Computed values

When H2O adsorbed on Al-terminated D023-ZrAl3(110) is calculated with detailed balance with unit sticking on optB88-vdW//rev-vdW-DF2 (remark: the same calculation in rev-vdW-DF2 missed its lab check on binding energies), the log10 k_des (s⁻¹) at 200 °C is 9.6, the log10 k_des (s⁻¹) at 300 °C is 10.5 and the log10 k_des (s⁻¹) at 400 °C is 11.1.